DFT results

| Formula | Case | Functional | Remark | Ground-state IAO charge of Si [e] |
|---|---|---|---|---|
| HfO₂/SiO₂/(001) Si heterostructure | Si atom (bonded to 4 O at 1.60 to 1.67 Å; 1.9 Å from the defect's centre; 0.8 Å into the amorphous SiO2 from the SiO2/HfO2 interface nearest the channel's upper face) at an O vacancy (charge +2; 0.5 Å into the amorphous SiO2 from the SiO2/HfO2 interface nearest the channel's upper face) in a stack | HSE06 | one small model of the interface; includes a wider rearrangement of the stack; the defect has rebonded away from its first site | 1.76 |
| SiO2 on 4H-SiC(1-100) | Si atom (bonded to 3 O at 1.58 to 1.59 Å; 2.0 Å from the defect's centre; 5.5 Å into the amorphous SiO2 from the interface) at an O vacancy (charge +2; 5.4 Å into the amorphous SiO2 from the interface) in a stack | HSE06 | one small model of the interface | 1.91 |
| (001)Si/Si₄O₅N₂ structure | Si atom (bonded to 3 Si at 2.34 to 2.42 Å; 3.5 Å from the defect's centre; 1.1 Å into the Si from the interface) at an O vacancy with added F (charge 0; spin moment 1 μB; 2.1 Å into the amorphous Si4O5N2 from the interface) in a stack | HSE06 | one small model of the interface | -0.05 |
| amorphous Al2O3 on amorphous SiO2 | Si atom (bonded to 3 O at 1.63 to 1.65 Å and 1 Si at 2.50 Å; 1.2 Å from the defect's centre; 3.8 Å into the amorphous SiO2 from the interface) at an O vacancy (charge 0; 2.9 Å into the amorphous SiO2 from the interface) in a stack | HSE06 | one small model of the interface | 1.41 |
| SiO₂/GaN (polar faces) | Si atom (bonded to 3 O at 1.58 to 1.79 Å and 1 N at 1.74 Å; 1.9 Å from the defect's centre; 1.0 Å into the amorphous SiO2 from the interface at the N face (000-1) of GaN) at an O vacancy (charge +2; 2.7 Å into the amorphous SiO2 from the interface at the N face (000-1) of GaN) in a stack | HSE06 | one small model of the interface | 1.73 |
| non-crystalline SiO₂ layer over a non-crystalline InGaZnO₄ underlayer | Si atom (bonded to 3 O at 1.58 to 1.69 Å and 1 F at 1.61 Å; bonded to the added F; 0.3 Å into the amorphous SiO2 from the interface) at an O vacancy with added H and F (charge +2; 0.3 Å into the amorphous InGaZnO4 from the interface) in a stack | HSE06 | one small model of the interface; includes a wider rearrangement of the stack | 1.85 |
| (001)Si/SiO₂ structure | Si atom (bonded to 1 S at 2.08 Å and 3 Si at 2.33 to 2.40 Å; bonded to the added S; 0.8 Å into the Si from the interface) at a Si dangling bond (backed by three Si, a model of the Pb1 centre) with added S (charge 0; spin moment 1 μB; 0.3 Å into the Si from the interface) in a stack | HSE06 | one small model of the interface | 0.13 |